| Compound | Space group | System | Functional | Remark | Result |
|---|---|---|---|---|---|
| FePtCu2 | P4mm | (110) surface, 9.5 Å film | DFT (LDA) | - | net moment 0.76 μB per atom |
| zinc-blende CdTe | F-43m | Nb substituting for Cd, 25% Nb | WC | doubtful: the moment doesn't fit the electron count, so bands are partly filled on this k-mesh | net spin moment of the cell 2.782 μB; largest spin moment on one atom 1.575 μB |
| LiTl2GaF6 | P-3m1 | - | DFT (LDA) | - | theoretical widest gap near the Fermi level 4.635 eV; theoretical gap between filled and empty levels 4.635 eV |
| Mg2Sc2Co | I4/mmm | - | DFT (LDA) | - | density of states within about 0.2 eV of the Fermi level 0.589 states/eV per atom; spin polarisation near the Fermi level -6.55 %; largest spin moment on one atom 0.766 μB |